DFT results

| crystal | symmetry | case | method | remark | result |
|---|---|---|---|---|---|
| titanium dioxide (TiO₂) | #141 | cleavage along the (110) plane, anatase structure, cut between atomic planes 1.34 Å apart, with Ti and O outermost on both sides | DFT (r2SCAN) | not checked against measurements | rigid work of separation (both faces together, unrelaxed) 4.81 J/m²; peak traction (in rigid separation) 33.5 GPa; opening at the peak traction 0.53 Å; rigid work of separation per broken bond 1.92 eV |
| gallium oxide (Ga₂O₃) | #12 | cleavage along the (101) plane, β-Ga2O3 structure, b < c < a, β = 104°, corrugated cleavage with an interlock depth of 1.27 Å, both surfaces Ga-terminated | r2SCAN+rVV10 on r2SCAN geometries | not checked against measurements; this cut was chosen for its relaxed work, and a flat one may break fewer bonds | rigid work of separation (both faces together, unrelaxed) 6.17 J/m²; peak traction (in rigid separation, estimated at r2SCAN's peak opening) 46.4 GPa |
| aluminum antimonide (AlSb) | #216 | cleavage along the (111) plane, interlayer spacing 2.67 Å at the cut, Al termination on one face and Sb on the other | PBEsol on rescaled r2SCAN geometries | not checked against measurements; may depend on the slab's thickness | rigid work of separation (both faces together, unrelaxed) 2.20 J/m² |